Calculated properties

Formula & Space group & System & Functional & Remark & Result \\
\hline
ScZr2As & Cmcm, orthorhombic & - & r2SCAN+D3(BJ) & - & N(E) within ~0.2 eV of E_F 0.906 states/eV per atom \\
Ti3Ni2Si3Ge & Cm, monoclinic & - & r2SCAN+rVV10 & - & N(E) within ~0.2 eV of E_F 0.432 states/eV per atom \\
NiGe & C2/m, monoclinic & biaxial ε_∥ = +0.5%, (001) plane & PBEsol & - & N(E) within ~0.2 eV of E_F 0.392 states/eV per atom; energy difference ΔE with respect to the unstrained lattice 0.525 meV atom⁻¹; half-trace of the in-plane stress tensor (compression negative) 1.280 GPa \\
CdSnSSe & Pmm2 & - & optB86b-vdW & - & N(E) within ~0.2 eV of E_F 0.255 states/eV per atom \\
In3Al2P5 & P4/mmm, tetragonal & - & WC+SOC & - & N(E) within ~0.2 eV of E_F 0.338 states/eV per atom \\
fluorite-type AuAl2 & - & biaxial ε_∥ = -1%, (111) plane & BEEF-vdW & - & N(E) within ~0.2 eV of E_F 0.307 states/eV per atom; average v_F 10.81 10⁵ m/s; energy difference ΔE with respect to the unstrained lattice 1.488 meV atom⁻¹; half-trace of the in-plane stress tensor (compression negative) -1.393 GPa \\
Cu2SiTe3 & Imm2 & at 2 GPa & PBEsol & - & N(E) within ~0.2 eV of E_F 0.127 states/eV per atom; Voigt–Reuss–Hill shear modulus 26.20 GPa; Hill-averaged Young's modulus 70.03 GPa; ν (Hill average) 0.336; polycrystalline P-wave velocity 4.194 km s⁻¹; transverse acoustic velocity v_T in polycrystalline form 2.083 km s⁻¹ \\
In3AlP4 & R-3m, rhombohedral & P = 6 GPa & TPSS & doubtful: the k-mesh, or the interpolation on it, may be too coarse & N(E) within ~0.2 eV of E_F 0.425 states/eV per atom \\
Zr2Ir3CuSi4 & P-4m2, tetragonal & biaxial ε_∥ = +3%, (001) plane & optPBE-vdW & - & N(E) within ~0.2 eV of E_F 0.533 states/eV per atom; half-trace of the in-plane stress tensor (compression negative) 3.425 GPa \\
Zr2AuGa3 & R-3m, rhombohedral & - & SCAN & - & N(E) within ~0.2 eV of E_F 0.491 states/eV per atom \\
HfTi2C4 & Immm, orthorhombic & - & SCAN+rVV10 & - & N(E) within ~0.2 eV of E_F 0.280 states/eV per atom \\
TaO2 & R-3m, rhombohedral & - & rVV10 & - & N(E) within ~0.2 eV of E_F 0.794 states/eV per atom; elastic constant C11 167.2 GPa; elastic constant C12 181.9 GPa; elastic constant C13 38.36 GPa; elastic constant C33 50.32 GPa; elastic constant C44 13.95 GPa \\